{"compound": "La₂Cu₄Ge₃As", "space_group": "P4mm", "method": "DFT-r2SCAN", "R(450 nm) [%]": 52, "R(550 nm) [%]": 50, "R(633 nm) [%]": 48, "R(650 nm) [%]": 47}
{"compound": "BaPdIn₄", "space_group": "Pmma", "method": "DFT-r2SCAN", "volume per atom [A^3/atom]": 26.6}
{"compound": "Mg₃₀CoFeO₃₂", "space_group": "P4/mmm", "method": "r2SCAN+U", "3d orbital population per Co atom (occupied states)": 7.2, "occupied Co 3d band center relative to the valence band maximum [eV]": -3.61, "3d orbital population per Fe atom (occupied states)": 6.2, "occupied Fe 3d band center relative to the valence band maximum [eV]": -3.40, "2p orbital population per O atom (occupied states)": 5.5, "occupied O 2p band center relative to the valence band maximum [eV]": -3.87}
{"compound": "TiRh2Al3", "space_group": "P4/mmm", "method": "DFT-r2SCAN", "bulk modulus B [GPa]": 163}
{"compound": "C15H15Cl2N5OPd", "space_group": "P-1", "method": "r2SCAN+rVV10", "formation energy relative to the convex hull [meV/atom]": 260, "cohesive energy (E_coh) [eV atom⁻¹]": 4.85, "crystallographic density Dx [g/cc]": 1.84}
{"compound": "MnNiRhZn", "space_group": "F-43m", "method": "DFT-r2SCAN", "net magnetization [T]": 1.02, "Fermi-level spin polarization [%]": 7}
{"compound": "Cr₄RuIr₃", "space_group": "I4/mmm", "method": "r2SCAN + spin-orbit coupling", "MCA constant [MJ/m³]": -14.3, "magnetocrystalline anisotropy (MCA) [meV per magnetic atom]": -2.4}
{"compound": "GeVSe₃", "space_group": "P2₁/m", "method": "r2SCAN+rVV10", "bulk modulus B [GPa]": 40}
{"compound": "K5Ti2S6", "space_group": "C2/c", "method": "r2SCAN+rVV10", "Vzz at the Ti nucleus [×10²¹ V/m²]": -2.35, "Ti-site field-gradient asymmetry parameter": 0.39, "Ti quadrupolar coupling constant CQ (absolute value) [MHz]": 14.0, "position of the highest-frequency peak in the titanium NQR spectrum [MHz]": 2.96}
{"compound": "Al₂MoF₉", "space_group": "P-3m1", "method": "r2SCAN+U shifted to the HSE06 gap", "n⊥c (λ = 589 nm)": 1.44, "n (E ∥ c, λ = 589 nm)": 1.45}
{"compound": "YCuSnTe₃", "space_group": "Cmcm", "method": "r2SCAN+rVV10 shifted to the HSE06 gap", "theoretical absorption onset energy minus bandgap [eV]": 0.72, "direct absorption onset at α = 10 μm⁻¹ [eV]": 2.08, "direct contribution to the absorption coefficient at 589 nm [per μm]": 12, "ideal solar cell efficiency for a 0.5 μm thick absorber with direct absorption only [%]": 14.3}
{"compound": "Au₂SnTe₃", "space_group": "C2/m", "system": "119Sn Mössbauer parameters", "method": "r2SCAN+rVV10", "δ(Sn) relative to CaSnO₃ or SnO₂ [mm/s]": 2.51, "ΔEQ(Sn) [mm/s]": 0.87, "Vzz at the Sn nucleus [×10²¹ V/m²]": -10.3, "Sn-site field-gradient asymmetry parameter": 0.35}
{"compound": "ordered Na₀.₇₅Li₀.₂₅Br", "space_group": "Cmmm", "method": "r2SCAN+rVV10", "energy offset between the first and second valence bands [eV]": 0.00}
{"compound": "Rh2NbGe", "space_group": "I4/mmm", "method": "DFT-r2SCAN", "bulk modulus B [GPa]": 233}
{"compound": "Y3AsSe6", "space_group": "Cmc21", "method": "r2SCAN+rVV10", "energy offset between the first and second valence bands [eV]": 0.00}
{"compound": "La₂Co₃RuP₄", "space_group": "P-4m2", "method": "DFT-r2SCAN", "stiffness matrix element C11 [GPa]": 281, "stiffness matrix element C12 [GPa]": 100, "stiffness matrix element C13 [GPa]": 104, "stiffness matrix element C33 [GPa]": 227, "stiffness matrix element C44 [GPa]": 111, "stiffness matrix element C66 [GPa]": 83.1}
{"compound": "SrAg₂Al₁₀", "space_group": "Fmmm", "method": "DFT-r2SCAN", "stiffness matrix element C44 [GPa]": 39.8, "stiffness matrix element C55 [GPa]": 26.8, "stiffness matrix element C66 [GPa]": 43.6}
{"compound": "Rb(HF)(H2PO4)", "space_group": "Pna21", "method": "DFT-r2SCAN", "Vzz at the Rb nucleus [×10²¹ V/m²]": -3.01, "Rb-site field-gradient asymmetry parameter": 0.84, "Rb quadrupolar coupling constant CQ (absolute value) [MHz]": 9.71, "position of the highest-frequency peak in the rubidium NQR spectrum [MHz]": 5.39, "Vzz at the P nucleus [×10²¹ V/m²]": -3.17, "P-site field-gradient asymmetry parameter": 0.37}
{"compound": "YScCu₁₀", "space_group": "Pmmm", "method": "DFT-r2SCAN", "average Bader volume of Y [Å^3]": 15.1, "average Bader volume of Sc [Å^3]": 11.8, "average Bader volume of Cu [Å^3]": 14.2}
{"compound": "K2CeAu2Se4", "space_group": "C2/m", "method": "r2SCAN + spin-orbit coupling", "r²SCAN energy gap with spin-orbit interaction [eV]": 0.07}
{"compound": "Ti₃CSb", "space_group": "Cmcm", "method": "DFT-r2SCAN", "Im ε_inter at ħω = 3 eV": 13, "Im ε_inter at ħω = 5 eV": 12}
{"compound": "CePtH₅", "space_group": "Imm2", "method": "DFT-r2SCAN", "average Ce Bader charge [e]": 1.89, "average Pt Bader charge [e]": -0.35, "average H Bader charge [e]": -0.31}
{"compound": "KPH2Cl8", "space_group": "P-1", "method": "r2SCAN+rVV10", "effective mass of holes at 5° to the a-axis [m₀]": 2.5, "hole effective mass mh* at 20° from the (001) normal [m₀]": 7.1, "hole effective mass at 17° from [011] [m₀]": 29}
{"compound": "C₁₄H₁₅BrN₂O₂", "space_group": "C2", "method": "r2SCAN+rVV10 shifted to the HSE06 gap", "long-wavelength index of refraction": 1.76, "electronic contribution to the dielectric constant": 3.09, "refractive index at a wavelength of 589 nm": 1.81, "long-wavelength birefringence": 0.214, "optical birefringence at 589 nm": 0.249, "Abbe value": 20}
{"compound": "SrMgSe₂", "space_group": "R-3m", "method": "r2SCAN+rVV10", "effective mass of electrons in the (001) plane [m₀]": 0.42, "electron effective mass along the c axis [m₀]": 0.41}
{"compound": "V₆ZnAl₅", "space_group": "Immm", "method": "DFT-r2SCAN", "V-3d N(EF) per eV per V atom": 0.37, "Zn-3d N(EF) per eV per Zn atom": 0.009, "Al-3p N(EF) per eV per Al atom": 0.097}
{"compound": "RhPt₂Au", "space_group": "P4/mmm", "method": "DFT-r2SCAN", "Rh-4d N(EF) per eV per Rh atom": 1.25, "Pt-5d N(EF) per eV per Pt atom": 0.68, "Au-5d N(EF) per eV per Au atom": 0.17}
{"compound": "YMgNi₂Ge₂", "space_group": "P-3m1", "method": "DFT-r2SCAN", "volume per atom [A^3/atom]": 16.3}
{"compound": "Ti₄NbNi₅Sn₅", "space_group": "R3m", "system": "119Sn Mössbauer parameters", "method": "DFT-r2SCAN", "average Mössbauer isomer shift (IS) referenced to CaSnO₃ or SnO₂ [mm/s]": 1.49}
{"compound": "Sc₂TiPd₉", "space_group": "P4/mmm", "method": "DFT-r2SCAN", "σ_abs/V for a small spherical nanoparticle in water at λ = 400–700 nm [μm²/μm³]": 8.4, "σ_abs/V for a small spherical nanoparticle in water at λ = 700–1350 nm [μm²/μm³]": 2.2}
{"compound": "PtGaTaO₆", "space_group": "P4₂nm", "method": "DFT-HSE06", "theoretical smallest direct band-gap energy Eg,dir [eV]": 3.05, "theoretical E_gap with SO coupling [eV]": 2.85, "theoretical smallest same-k valence-to-conduction gap with SOC [eV]": 3.09}
{"compound": "C₄H₈B₈N₂", "space_group": "C2/c", "method": "r2SCAN+rVV10", "density of states effective mass for electrons [m₀]": 9.1, "effective conduction band density of states (300 K) [cm^-3]": 6.9e+20, "energy offset of the second conduction band from the first [eV]": 0.00, "hole effective mass [m₀]": 2.2, "density of states effective mass of holes [m₀]": 2.8, "effective density of states at the valence band edge at room temperature [cm^-3]": 1.2e+20}